Calculated properties

Crystal, System, Theory, Remark, Quadrupole coupling C_Q of ¹¹⁵In [MHz]
In2O3 in the amorphous phase, "In atom (bonded to 6 O at 2.09 to 2.34 Å), quenched, defect-free, sample ID 7", LAK on r2SCAN geometries, "such values missed their lab check, which had only other elements; a learned potential made the glass", -280
amorphous indium zinc oxide with an atomic In:Zn ratio of 5:1, "In atom (bonded to 5 O; 3.23 Å from the defect) at an O vacancy holding one H (charge +1; as H on metal; the missing O was bonded to 4 In; nearest metals In at 2.0 Å, In at 2.3 Å, In at 2.5 Å, In at 2.9 Å and Zn at 3.4 Å)", HSE06 on r2SCAN geometries, "such values missed their lab check, which had only other elements; a learned potential made the glass", 187